[PBE+D3(BJ)] Bi2 Sb2 Se3 Te3 (Cm): V/N = 29.8 A^3/atom
[DFT-PBEsol] palladium(II) selenide (PdSe) (Fm-3m): elastic tensor component C44 = 5.83 GPa, ν_H = 0.411
[DFT-PBEsol] Mg6 Se1 Te7 Zn2 (Imm2), -2.25% biaxial strain in the (001) plane: cell parameter a = 8.213 angstrom, cell length b = 11.09 angstrom, c-axis length = 8.688 angstrom, mass per unit volume = 5.242 g/cm3, average nearest-neighbour interatomic distance = 2.650 angstrom, shortest Mg–neighbor distance in the first coordination shell = 2.571 angstrom
[PBE+D3(BJ)] S2 Se4 Sn3 (P3m1): calculated minimum direct energy gap = 0.881 eV
[DFT-PBEsol] Ge1 Si1 Ti2 (Pmma), +1.5% biaxial strain in the (100) plane: largest Ge–ligand distance in the first coordination shell = 2.587 angstrom, relative change in the (100) interplanar spacing = -1.546 %
[PET-MAD-S 1.6 (machine-learned potential)] Cs3 I12 In2 Li2 Rb1 (R3m): formation energy = -1.41 eV/atom
[DFT-PBEsol] sodium manganese dioxide (NaMnO2) (P2/c), -2.4% biaxial strain in the (010) plane: net magnetic moment μ = 0.00 μ_B/atom
[r2SCAN+SOC] MAX-phase Nb2CGe: V/N = 14.4 A^3/atom